Computed values

cubic InAl3P4 [P-43m, No. 215], Sb-for-In substitution (SbIn), ordered alloy by DD-RSH-CAM → shortest Sb–P separation, defect charge -1 2.57 angstrom, off-center distance of the Sb dopant, charge state -1 0.86 angstrom